| Compound | Space group | Functional | Average plasma frequency [eV] |
|---|---|---|---|
| InTaS2 | P-6m2 | r2SCAN, from the Fermi surface | 3.69 |
| FeB-type YCu | Pnma, orthorhombic | r2SCAN+rVV10, from the Fermi surface | 3.07 |
| Li3MgGe | R3m, rhombohedral | r2SCAN+rVV10, from the Fermi surface | 4.45 |
| Ti2PTe2 | R-3m | r2SCAN, from the Fermi surface | 3.32 |
| D022 vanadium trialuminide | - | r2SCAN, from the Fermi surface | 1.19 |
| Mg4In2N | I41/amd, tetragonal | r2SCAN, from the Fermi surface | 3.76 |
| Ti3GeN2 | P63/mmc, hexagonal | r2SCAN, from the Fermi surface | 3.60 |
| Sr4Cd3Tl | I4/mmm, tetragonal | r2SCAN, from the Fermi surface | 3.95 |
| GaTi4N3 | P63/mmc, hexagonal | r2SCAN, from the Fermi surface | 1.76 |
| Sb3Te2 | R-3m, rhombohedral | r2SCAN, from the Fermi surface | 4.61 |
| Ir2AuBe3 | P4/mmm, tetragonal | r2SCAN, from the Fermi surface | 6.68 |
| Sc4HfN5 | Immm | r2SCAN, from the Fermi surface | 4.42 |